DFT results

formula  symmetry  case  theory  formation energy of ionised P at the conduction-band bottom [eV]
tetragonal Ba₄Ga₈Ge₁₅  #121  point defect P_Ge  derived from HSE06, and from a hydrogen-like model (on r²SCAN's band mass), and from the study of a defect (r²SCAN, against HSE06's band edges)  0.44